{"formula": "wurtzite GaN", "case": "(Al_Ga + Nᵢ) complex, charge +1, spin 1, about Cs symmetry, nucleus: N with 1 N at 1.26 Å, 1 Al at 1.90 Å and 1 Ga at 1.98 Å, part of the defect, 1.26 Å from the atom with the most spin", "xc": "PBEsol on HSE06 geometries", "isotropic part of the nitrogen-14 hyperfine tensor [MHz]": 5.04, "nitrogen-14 anisotropic hyperfine parameter (A∥ − a)/2 [MHz]": 10.2, "¹⁴N NQCC [MHz]": -0.53, "N↑ − N↓ in the atom's Voronoi cell [electrons]": 0.748}
{"formula": "sinoite (Si₂N₂O)", "case": "(Al_Si + Va_O) complex, charge 0, spin 1/2, about C1 symmetry, nucleus: N with 3 Si at 1.71 to 1.74 Å, 1.71 Å from the atom with the most spin, the 2nd highest in isotropic coupling's size of 3 such", "xc": "DD-PBE0 on HSE06 geometries", "remark": "this charge is never the stable one", "isotropic part of the nitrogen-14 hyperfine tensor [MHz]": 18.8, "nitrogen-14 anisotropic hyperfine parameter (A∥ − a)/2 [MHz]": 3.90, "¹⁴N NQCC [MHz]": -2.02, "N↑ − N↓ in the atom's Voronoi cell [electrons]": 0.074}
{"formula": "beta-Si₃N₄", "case": "Hᵢ, charge 0, spin 1/2, about C3h symmetry, nucleus: N with 3 Si at 1.74 Å, 2.44 Å from the atom with the most spin, mean of 3 alike", "xc": "r²SCAN on HSE06 geometries", "remark": "this charge is never the stable one; in a test radical the isotropic part was over 25% off the all-electron value", "isotropic part of the nitrogen-14 hyperfine tensor [MHz]": 6.28, "nitrogen-14 anisotropic hyperfine parameter (A∥ − a)/2 [MHz]": 3.00}
{"formula": "wurtzite AlN", "sg": "P63mc", "case": "O on N's site next to a vacancy of N, charge +1, spin 1/2, about Cs symmetry, nucleus: N with 4 Al at 1.87 to 1.90 Å, 3.68 Å from the atom with the most spin, mean of 2 alike", "xc": "PBEsol on HSE06 geometries", "isotropic part of the nitrogen-14 hyperfine tensor [MHz]": 6.83, "nitrogen-14 anisotropic hyperfine parameter (A∥ − a)/2 [MHz]": 1.11, "¹⁴N NQCC [MHz]": 0.25, "N↑ − N↓ in the atom's Voronoi cell [electrons]": 0.023}
{"formula": "cubic BN", "case": "Va_N, charge 0, spin 1/2, about D2d symmetry, nucleus: N with 4 B at 1.53 to 1.56 Å, 1.53 Å from the atom with the most spin, mean of 8 alike", "xc": "r²SCAN on HSE06 geometries", "remark": "in a test radical the isotropic part was over 25% off the all-electron value", "isotropic part of the nitrogen-14 hyperfine tensor [MHz]": 7.15, "nitrogen-14 anisotropic hyperfine parameter (A∥ − a)/2 [MHz]": 0.93}
{"formula": "alpha-quartz SiO₂", "case": "(C_Si + N_O) complex, charge 0, spin 1/2, about C1 symmetry, nucleus: N with 1 C at 1.43 Å and 1 Si at 1.74 Å, part of the defect and with the most spin", "xc": "PBEsol on HSE06 geometries", "isotropic part of the nitrogen-14 hyperfine tensor [MHz]": 22.1, "nitrogen-14 anisotropic hyperfine parameter (A∥ − a)/2 [MHz]": 37.7, "¹⁴N NQCC [MHz]": -5.28, "N↑ − N↓ in the atom's Voronoi cell [electrons]": 0.785}
{"formula": "rutile GeO₂", "sg": "P4₂/mnm", "case": "(N_O + Hᵢ) complex, charge +1, spin 1/2, about Cs symmetry, nucleus: N with 3 Ge at 1.90 to 1.95 Å, part of the defect and with the most spin", "xc": "DD-PBE0 on HSE06 geometries", "isotropic part of the nitrogen-14 hyperfine tensor [MHz]": 34.7, "nitrogen-14 anisotropic hyperfine parameter (A∥ − a)/2 [MHz]": 42.5, "¹⁴N NQCC [MHz]": 3.67, "N↑ − N↓ in the atom's Voronoi cell [electrons]": 0.895}